r2SCAN+rVV10, against HSE06's band edges predicts that As substituting for Se (As(Se)) in CdBe3Se4 (P21, monoclinic) has a defect's acceptor level, above the valence-band top of 1.00 eV, a defect's deepest level, from the nearer band edge of 1.00 eV, a peak energy of the acceptor's emission of 2.40 eV and a defect's classical barrier to capture of 4.27 eV.

r²SCAN predicts that Hf3Pd2Te (I4/mmm, tetragonal) has a volume of 23.4 Å³ per atom.

r2SCAN+rVV10 predicts that ScSbO4 (P2/c) has an electron effective mass of 0.48 electron masses.

r²SCAN predicts that a (001) slab of CaRu2Ge2 (I4/mmm, tetragonal) (same facet, different termination) has a surface energy of 1.18 J/m².

r²SCAN predicts that Ca2ZnSn (Fm-3m, cubic) has a bulk modulus of 39 GPa.

r2SCAN+rVV10 gives RbK3Lu3HfO7N (Pmn21, orthorhombic) a volume of 15.1 Å³ per atom.

r²SCAN predicts that SrHfSiO5 (C2/c, monoclinic) has a density of 5.82 g/cm³, an energy above competing phases of 10 meV/atom and a cohesive energy of 6.84 eV/atom.

the study of doping limits (r2SCAN+rVV10, against HSE06's band edges) gives CdSe2 (Pnnm, orthorhombic) a p-type doping limit above the valence-band top of -0.38 eV and a n-type doping limit below the conduction-band bottom of 0.21 eV.

r²SCAN gives a (010) slab of Sc2Si3 (Cmcm, orthorhombic) a work function of 5.05 eV.

r²SCAN predicts that KAu (P213, cubic) has a density of 6.22 g/cm³, an energy above competing phases of 99 meV/atom and a cohesive energy of 2.37 eV/atom.

r2SCAN+rVV10 gives grossite (CaAl4O7) (remark: with most of the surface rearranged) an elongation of the equilibrium shape of 1.15, a flatness of the equilibrium shape of 1.44, a share of the equilibrium shape on its main form of face of 27 %, a mean surface energy of the equilibrium shape of 1.42 J/m², a formation energy of a 5 nm particle of -3.203 eV per atom and a sphericity of the equilibrium shape of 0.91.

RPBE predicts that a (110) slab of L21 Ni2MnIn has an adsorption energy of C by RPBE of 1.80 eV, an adsorption energy of O by RPBE of 0.01 eV and an adsorption energy of C less that of O by RPBE of 1.80 eV.